Formula  Space group  Case  Theory  Remark  Result
amorphous In-Zn oxide (In:Zn = 1:1)  -  H atom (neighbours Zn at 1.61 Å (which has 3 O), Zn at 1.66 Å (2 O); nearest O at 2.77 and 2.81 Å) at an O vacancy holding one H (charge 0; as H on metal; the missing O was bonded to 1 In and 2 Zn; nearest metals Zn at 1.8 Å, Zn at 1.9 Å, In at 2.7 Å, Zn at 3.2 Å and Zn at 3.7 Å)  HSE06 on r2SCAN geometries  a learned potential made the glass; this form is never the stable one in HSE06  s-channel spin population in the atom's projector augmented-wave sphere 0.007 electrons
interstitial H near the SiO<sub>2</sub>/Si<sub>0.75</sub>Ge<sub>0.25</sub>(110) interface, with the Si<sub>0.75</sub>Ge<sub>0.25</sub> strained to Si  -  9.5 Å into Si<sub>0.75</sub>Ge<sub>0.25</sub> from interface 2, Si coordination 2 (charge +1) and 1 (charge -1)  hybrid DFT (HSE06)  one site in one model  net spin moment, q = -1 0.00 μ_B; nearest-neighbour distance of the H atom (H–Si), q = -1 1.641 Å; IAO charge of the H atom, charge state -1 -0.23 e
amorphous In-Zn oxide (In:Zn = 5:1)  -  O atom (bonded to 3 In and 1 Zn; 3.01 Å from the defect) at an O vacancy holding two H (charge 0; as two H on metals; the missing O was bonded to 3 In; nearest metals In at 1.8 Å, In at 2.3 Å, In at 2.4 Å, In at 3.1 Å and In at 3.3 Å)  DFT (r2SCAN)  not checked against measurements; a learned potential made the glass; with the core hole its sign may differ  initial-state O 1s core-level binding energy shift relative to the O average in the defect-free film 0.35 eV; initial-state O 1s core-level binding energy shift relative to the same atom in the defect-free structure 0.32 eV
amorphous In-Ga-Zn-O (In:Ga:Zn = 2:1:2)  -  In atom (bonded to 6 O; to 5 O without the defect; 2.64 Å from the defect) at interstitial H (charge +1; as a hydroxyl; nearest metals Zn at 2.4 Å, Zn at 2.5 Å, Zn at 2.5 Å, In at 2.6 Å and In at 3.0 Å)  DFT (r2SCAN)  such values missed their lab check, which had only other elements; a learned potential made the glass; includes a lasting rearrangement of the glass  ¹¹⁵In NQCC (C_Q) -202 MHz; η (EFG) 0.87
zincblende GaP  -  niobium replacing gallium  DD-RSH-CAM  -  ZPL of the conduction-band-to-defect transition (initial charge state +1) 1.74 eV; lattice relaxation energy for electron capture by the +1 charge state 0.15 eV; average phonon energy ⟨ħω⟩ for electron trapping at a defect of charge +1 34 meV; lower bound on the electron–phonon coupling strength (Huang–Rhys S) for electron capture at defect charge +1 4.5; classical nonradiative multiphonon (NMP) barrier for electron capture in charge state +1 4.17 eV; photoluminescence peak energy for radiative recombination of a conduction-band electron with the defect in charge state +1 1.59 eV
wurtzite AlN with 2.08% of the anions replaced by P  -  stress-free conditions, Al<sub>48</sub>PN<sub>47</sub> computational cell, concerted polarization reversal of the whole cell via the layered hexagonal geometry  DFT (LDA)  not checked against measurements  energy barrier to polarisation reversal, ΔE<sub>b</sub> 211.3 meV per formula unit; relative energy of the reversed state (initial state = 0, dopants not redistributed) 0.0 meV per formula unit; spontaneous polarization P<sub>s</sub> (half the switched charge along c) 134.5 μC/cm²
TiSi<sub>2</sub>  Fddd  magnesium atoms randomly occupying titanium lattice sites, defect-to-lattice-site ratio 2.9:100, corresponding to 9% of the titanium positions  DFT-PBEsol  -  crystal density 4.05 g/cm³; volume change relative to the perfect crystal with the same number of lattice sites (uncertainty at least 0.5 percentage points) 1.3 %
cubic GaAs  -  defect pair of tin replacing gallium and a gallium vacancy defect, charge -1, spin 1/2, about C1 symmetry, nucleus: As with 4 Ga at 2.45 to 2.48 Å, 4.09 Å from the atom with the most spin  DD-PBE0 on HSE06 geometries  probably depends on the cell's size; sensitive to the k-mesh; the isotropic part lacks core polarization  isotropic hyperfine coupling to arsenic-75 12.3 MHz; axial component T of the As-75 hyperfine tensor (A∥ = a<sub>iso</sub> + 2T) 17.4 MHz
AlN(10-10), with one OH on each top Al and one H on each top N  -  band of the bend of NH bonded to three Al (the 3rd highest in wavenumber of 3 such; 2 modes per cell) at the reacting site after the step O-H* + MoO2Cl2 → O-MoO2Cl* + HCl, 0.9 nm² cell  DFT-PBEsol  not checked against measurements; the product may have lower forms; rough, from few k-points  absolute IR intensity A per cell (E ∥ surface, both directions summed) 420 km/mol
free-standing (011) slab of polar orthorhombic (Pca21) HfO<sub>2</sub> with 8 cation layers  -  polar axis: c, cell area: 37 Å², adsorbed H<sub>2</sub>O: 4 per face, H⁺ moved from positive to negative face: 1  r2SCAN+rVV10  not checked against measurements; the bare film is only metastable  total adsorption energy E<sub>ads</sub> of H<sub>2</sub>O per cell, referenced to the clean film (negative = exothermic) -12.087 eV
SiC  F-43m  P_C substitutional defect at a 90° Shockley partial with C core, Burgers vector 1/6⟨112⟩, line along ⟨110⟩, glide plane (111), core structure: glide set, with the double-period reconstruction, one defect per 12.3 Å of line  HSE06 on r2SCAN geometries  the same calculation in r2SCAN missed its lab check in Si  segregation energy to the dislocation for charge state +1, sign chosen so that positive means attraction 1.79 eV
cubic Y<sub>2</sub>O<sub>3</sub>  Ia-3  defect pair of fluorine replacing oxygen and an oxygen vacancy defect, charge 0, spin 1/2, about C1 symmetry, nucleus: Y with 5 O at 2.27 to 2.32 Å, 4.05 Å from the atom with the most spin  hybrid DFT (HSE06)  hardly checked against measurements for such a metal; the orbital term is left out, and may be large; the isotropic part lacks core polarization  smallest-magnitude principal component of A(⁸⁹Y) -38.5 MHz; intermediate-magnitude principal component of A(⁸⁹Y) -40.2 MHz; largest-magnitude principal value of the ⁸⁹Y hyperfine tensor -46.6 MHz
gaseous Ir(O)H2  -  name: dihydridooxoiridium  G0W0@ωB97X-D3(BJ)//ωB97X-D3(BJ)  not checked against measurements  IE of occupied level 1, numbered from the top with degenerate levels merged 9.4 eV; IE of occupied level 2, numbered from the top with degenerate levels merged 9.7 eV; IE of occupied level 3, numbered from the top with degenerate levels merged 9.9 eV; IE of occupied level 4, numbered from the top with degenerate levels merged 10.1 eV; IE of occupied level 5, numbered from the top with degenerate levels merged 10.6 eV; IE of occupied level 6, numbered from the top with degenerate levels merged 12.7 eV
bixbyite Sc<sub>2</sub>O<sub>3</sub>  -  defect pair of aluminum replacing scandium and hydrogen at an interstitial site, charge +1, on the Sc site with 6 O at 2.12 Å, atom: O with 1 H at 0.99 Å, 1 Al at 2.06 Å, 3 Sc at 2.24 to 2.39 Å and 1 O at 2.60 Å, 1.0 Å from the defect  PBEsol ΔSCF on r2SCAN geometries  such values missed their lab check  O 1s core-level binding energy shift from the defect-free crystal 2.23 eV
reaction Ru(dmbd)(CO)3* → Ru(dmbd)(CO)2* + CO* on Ru(10-15) precovered with 5.9 O per nm²  -  1.69 nm² cell, dmbd: 2,3-dimethylbutadiene  RPBE//rev-vdW-DF2  the search may have missed a lower arrangement of the layer; the clean surface was searched harder than the layer; it binds differently on the clean surface  transition-state energy relative to that on the clean surface, both referenced to the gas phase 1.51 eV
gas-phase abstraction Rh(EtCp)(cod) + CH3 → Rh(cyclo[C(CHCH3)CHCHCHCH])(cod) + CH4  -  cod: 1,5-cyclooctadiene  transition-state theory with Eckart tunneling on ωB97M-V//ωB97X-D3(BJ)  not checked against measurements  log10(k<sub>∞</sub>/cm³ molecule⁻¹ s⁻¹) at 100 °C -18.4; log10(k<sub>∞</sub>/cm³ molecule⁻¹ s⁻¹) at 200 °C -17.5; log10(k<sub>∞</sub>/cm³ molecule⁻¹ s⁻¹) at 300 °C -16.8; log10(k<sub>∞</sub>/cm³ molecule⁻¹ s⁻¹) at 400 °C -16.2
amorphous Ga-Zn oxide (Ga:Zn = 1:2)  -  Ga atom (bonded to 4 O; to 5 O without the defect; 2.24 Å from the defect) at an O vacancy (charge +2; the missing O was bonded to 2 Ga and 2 Zn; nearest metals Zn at 2.1 Å, Ga at 2.2 Å, Ga at 2.5 Å, Zn at 2.6 Å and Zn at 3.1 Å)  DFT (r2SCAN)  not checked against measurements; a learned potential made the glass; includes a lasting rearrangement of the glass; without the cell's charged background, about 0.2 eV higher per unit of positive charge; with the core hole its sign may differ  initial-state Ga 1s core-level binding energy shift relative to the Ga average in the defect-free film 0.66 eV; initial-state Ga 1s core-level binding energy shift relative to the same atom in the defect-free structure 0.22 eV
amorphous In-Ga-Zn-O (In:Ga:Zn = 2:3:1)  -  In atom (bonded to 4 O and 1 H; to 5 O without the defect; 1.90 Å from the defect) at interstitial H (charge -1; as H on metal; nearest metals Ga at 1.6 Å, In at 1.9 Å, Ga at 2.9 Å, In at 3.3 Å and Ga at 3.4 Å)  DFT (r2SCAN)  such values missed their lab check, which had only other elements; a learned potential made the glass; usually not the lowest form at this charge; includes a lasting rearrangement of the glass  ¹¹⁵In NQCC (C_Q) 328 MHz; η (EFG) 0.12
amorphous In-Ga oxide (In:Ga = 1:2)  -  O atom (bonded to 2 In and 2 Ga; to 2 In and 1 Ga without the defect; 3.41 Å from the defect) at interstitial H (charge -1; as a hydroxyl; nearest metals In at 2.5 Å, In at 2.5 Å, In at 2.5 Å, Ga at 2.9 Å and Ga at 3.1 Å)  DFT (r2SCAN)  such values missed their lab check; a learned potential made the glass; metals trap two of the electrons, and in HSE06 such forms are almost never as stable as charge +1; includes a lasting rearrangement of the glass  nuclear quadrupole coupling constant C_Q of ¹⁷O 1.71 MHz; η (EFG) 0.71
monoclinic ZrO<sub>2</sub>  -  antimony replacing zirconium, net spin moment: 0 μB for charge +1, 1 μB for charge 0  hybrid DFT (HSE06)  one charge is never the lowest (negative U); from an extrapolated curve; such barriers missed their lab check, and real ones can be far lower  classical e⁻ capture barrier (CCD curve crossing, q<sub>initial</sub> = +1) 0.03 eV
intermediate in the aqueous oxidation of the Si-Si bond of SiH(OSiH3)(SiH3)-SiH3 (a cluster model of silicon's native oxide) by H2O2 with NH3  -  3 further explicit waters, etchant at 1 mol/L, its parts already together, multistep oxidation; at this point: adduct  B3LYP-D4/C-PCM  -  silicon–silicon separation along the bond to the leaving group 2.356 Å
dissociation of Ir(acac)3* into Ir(acac)2* and acac* on Ir(111) with 11.2 preadsorbed Al atoms per nm²  -  1.61 nm² cell, acac: acetylacetonate  harmonic transition-state theory on optB88-vdW//rev-vdW-DF2  the same calculation in rev-vdW-DF2 missed its lab check on clean surfaces' barriers; the surface itself rearranges; the layer rearranges into a higher form than its reference, and a lower one may exist; the search may have missed a lower arrangement of the layer; DFT didn't follow the whole path; may be too fast, as any rise to the separated fragments isn't counted  lg(k<sub>fwd</sub>/s⁻¹) at 200 °C 9.1; lg(k<sub>fwd</sub>/s⁻¹) at 300 °C 9.8; lg(k<sub>fwd</sub>/s⁻¹) at 400 °C 10.4; log₁₀ of the surface reaction probability per collision from the gas phase at 300 °C 0.0
Si<sub>3</sub>H<sub>8</sub>* → SiH<sub>3</sub>SiHSiH<sub>3</sub>* + H* step on Ni/Si-terminated NiSi(111) carrying 1.3 preadsorbed N,N'-diisopropylacetamidinate (iPr-amd) ligands per nm²  -  1.54 nm² cell, iPr-amd: N,N'-diisopropylacetamidinate  harmonic transition-state theory on rev-vdW-DF2  this method missed its lab check on clean surfaces' barriers; a lower path, on which other bonds change too, may exist  log10 of the reactive sticking probability at 300 °C, assuming no blocking by the layer -4.5
NH<sub>3</sub>-mediated hydrolytic rupture of the Si-H bond in Si(OSiH<sub>3</sub>)<sub>2</sub>(SiH<sub>3</sub>)-H (aq), a cluster model of the native oxide on Si  -  explicit solvation by 3 further H2O, 1 mol dm⁻³ etchant, by an associative mechanism  ωB97M-V/SMD//B3LYP-D4  this method missed its lab check  electronic energy ΔE of the prereaction complex referenced to the free reactants -30.8 kJ mol⁻¹; relative electronic energy of TS1 (Si–O formation and H transfer, separated reactants set to zero) -17.0 kJ mol⁻¹; relative electronic energy of the adduct intermediate (separated reactants set to zero) -49.9 kJ mol⁻¹; E<sub>elec</sub> of the Si–H cleavage/H-transfer transition state TS2 relative to the sum of the isolated reactant energies 4.8 kJ mol⁻¹; electronic energy of the post-reactive complex measured from the reactants at infinite separation -117.9 kJ mol⁻¹